DFT results

ordered Zr0.5Ti0.5Fe (P4/mmm, #123)
functional: PBEsol
energy of formation: -0.31 eV/atom

HfZrTa4Mo2C6 (Pm, #6)
functional: HSE06
energy of formation: -0.59 eV/atom

AlGaSe2 (Cm)
functional: SCAN+rVV10
remark: doubtful: the cell isn't fully relaxed
energy of formation: -0.72 eV/atom

Hf8NbC6 (C2/m, #12)
functional: PBEsol
energy of formation: -0.81 eV/atom

Pd3CuAu4 (Cmmm, #65)
functional: PBEsol
energy of formation: -0.09 eV/atom

SnGeC4Si2 (I-4, #82)
functional: r2SCAN
energy of formation: 0.11 eV/atom

Pd5Zn4Al (P4/mmm, #123)
functional: r2SCAN
energy of formation: -0.65 eV/atom

BaPdSi3 (I4mm, #107)
functional: r2SCAN
energy of formation: -0.50 eV/atom

NbWTe4 (Cm, #8), freestanding sheet, layer number N = 1
functional: r2SCAN+rVV10
remark: doubtful: it includes the strain energy of another functional's geometry
energy of formation: -0.20 eV/atom

Sn4GeSSe9 (Cm, #8)
functional: optB88-vdW
remark: doubtful: it includes the strain energy of another functional's geometry
energy of formation: -0.25 eV/atom

Pt5Se2S2 (Pc)
functional: r2SCAN+SOC
remark: doubtful: it includes the strain energy of another functional's geometry
energy of formation: -0.37 eV/atom

VW2Si6 (C222)
functional: r2SCAN
energy of formation: -0.33 eV/atom

Mn2IrAl (F-43m)
functional: LDA
remark: doubtful: it includes the strain energy of another functional's geometry
energy of formation: -0.05 eV/atom

Li2TlAsSeS3 (Cm, #8)
functional: PBEsol
energy of formation: -0.62 eV/atom

ScHfZn2 (P4/mmm, #123)
functional: r2SCAN+SOC
remark: doubtful: it includes the strain energy of another functional's geometry
energy of formation: -0.32 eV/atom

W6Ni7 (R-3m, #166)
functional: r2SCAN+rVV10
energy of formation: 0.01 eV/atom

Ni5Zn2As (I4/mmm, #139)
functional: r2SCAN
energy of formation: -0.17 eV/atom

Ag2CuAlSn (Fmm2, #42)
functional: rVV10
energy of formation: 0.13 eV/atom

La2Pt3NiIn2 (P3m1, #156)
functional: HSE06
remark: doubtful: it includes the strain energy of another functional's geometry
energy of formation: -0.91 eV/atom

Y4Au4Si3Ge (Cm, #8)
functional: r2SCAN
energy of formation: -0.93 eV/atom

WMo3ReS10 (Cm, #8)
functional: r2SCAN+D3(BJ)
energy of formation: -0.92 eV/atom

Ti2Ni (Fd-3m, #227)
functional: HSE06
remark: doubtful: it includes the strain energy of another functional's geometry
energy of formation: -0.28 eV/atom
experiment: formation enthalpy = -20 kcal/mol (298 K)

andalusite (Al2SiO5)
functional: SevenNet-0 (machine-learned potential)
energy of formation: -2.97 eV/atom
experiment: formation enthalpy = -2588 kJ/mol (andalusite, 298 K, optimised to fit calorimetry and reversal experiments, calorimetry plus phase equilibria)

WAlO4 (P-3m1)
functional: HSE06
energy of formation: -2.07 eV/atom